Calculated properties

When Ga2 Ge2 O5 (space group P3̄m1) is calculated with r²SCAN+rVV10, the theoretical band-gap energy is 0.79 eV. We ran PBEsol on ordered Ta₀.₅Nb₀.₅HfSi₂ (space group Pmmm) and found that its density ρ is 9.539 g/cm³, its mean nearest-neighbour (NN) spacing is 2.624 Å, its lattice parameter along the a axis is 3.689 Å, its unit cell dimension b is 4.637 Å, its unit-cell parameter c is 7.564 Å and its avg. NN distance at the Ta site (4 neighbors) is 2.605 Å. We ran revPBE on ordered W₀.₈Mo₀.₂N (space group Cm) (at 8 GPa) and found that its atomic volume is 10.2 Å³ per atom. We ran MACE-MPA-0 (machine-learned potential) on Ba1 O6 Pb1 Sn2 (space group Amm2) and found that its atomic volume is 14.5 Å³ per atom. We ran PBEsol on Al2TaNbO8 (space group Pnc2) (-0.75% biaxial strain in the (100) plane) (remark: doubtful) and found that its directionally averaged hole effective mass (harmonic mean) is 1.454 m₀. When ordered Zr₁.₅Ti₀.₅O₃Te (space group Pm) (+0.8% biaxial strain in the (010) plane) is calculated with r2SCAN, the theoretical band-gap energy is 0.16 eV. We ran SevenNet-l3i5 (machine-learned potential) on ordered Sr₀.₅Ba₀.₅PbS₃ (space group I4̄2m) (remark: without LO-TO splitting) and found that its maximum zone-center phonon frequency (no LO-TO splitting) is 508 cm-1. When Ge1 O3 Ti1 (space group R3̄) is calculated with PBEsol (remark: without LO-TO splitting), the maximum zone-center phonon frequency (no LO-TO splitting) is 676 cm-1.